Computed values

InGaAlN3 (P3m1) | GGA-PBEsol | elastic constant C33 359.0 GPa | elastic constant C44 66.58 GPa | Poisson's ratio (Hill average) 0.290 | Vickers hardness (empirical estimate) 12.38 GPa | longitudinal speed of sound in a polycrystal 7.000 km/s | transverse speed of sound in a polycrystal 3.805 km/s